Calculated properties

Formula  Space group  System  Functional  Theoretical E_gap [eV]  measured
A-type Y2O3  P-3m1  +3% biaxial strain in the (11-20) plane, other dimensions held  GW (G0W0 from PBEsol)  5.68  unstrained Y2O3 (Ia-3): band gap = 5.6 eV (approximate)
hexagonal ordered Hg0.5Zn0.5Se  No. 186  -  DFT (PBEsol)  0.00  -
tetragonal LiSb2NbO6  No. 99  -  hybrid DFT (HSE06)  1.47  -
cubic KTaSe3  No. 221  -  revTPSS  0.00  -
HfGeO4  C2/m  -  HSEsol  5.22  -
monoclinic CdMnS2  No. 8  -  PBE0  3.35  Mn0.5Cd0.5S (alloy): optical gap = 2.24 eV (powder, direct-gap plot, (αhν)^2, diffuse reflectance Tauc plot)
monoclinic HfMoO5  No. 6  uniaxially strained by -3% along [100]  DFT (PBE)  0.30  -
tetragonal Hf2ZrTiO8  No. 82  -  hybrid DFT (HSE06)  5.17  -